Simulation summary

| compound | space group | system | theory | remark | electron affinity (EA) [eV] |
|---|---|---|---|---|---|
| Sc2S3 | - | free-standing 2D crystal | r2SCAN | - | 4.98 |
| orthorhombic CsMnO4 (001) | - | 11.9 Å film | r2SCAN | - | 5.08 |
| BSe | No. 160 | free-standing 2D crystal, 2 layers | PBEsol+D3(BJ) | - | 2.67 |
| NaAuSe2 | P21/c | (010) surface, 12.5 Å film | vdW-DF-cx | - | 4.54 |
| Pt3NiO8 | - | neutral Ni-on-Pt antisite in a sheet, 36-atom cell | PBEsol | - | 6.48 |
| CsTlTeSe2 (010) | No. 12 | 10.7 Å film | vdW-DF3-opt2 | - | 3.25 |
| CoVO4 (100) | No. 12 | 11.0 Å film | BEEF-vdW | - | 7.65 |
| Cd4SnSe5 (100) | No. 139 | 8.1 Å film | PBEsol | - | 4.24 |
| CdClI | - | F replacing Cl in a sheet, 1 in 12 | PBEsol | - | 3.55 |
| Rb2SbF5 (001) | No. 63 | 13.6 Å film | r2SCAN | - | 1.40 |
| Rb2CdCl2Br2 (001) | No. 139 | 8.4 Å film | r2SCAN+D4 | - | 2.67 |
| CsSnSbBr6 (11-20) | No. 149 | 11.2 Å film | r2SCAN | - | 3.95 |
| MgCd3SeTe3 | P3m1 | (11-20) surface, 11.3 Å film | PBEsol | - | 3.98 |
| Mg2ZrO4 (010) | No. 12 | 8.3 Å film | PBEsol | - | 2.57 |
| Sb2SSeTe | No. 8 | free-standing 2D crystal, 2 layers | rVV10 | doubtful | 5.40 |
| In4AlN2As3 | R3m | (11-20) surface, 5.9 Å film | BLYP | - | 4.14 |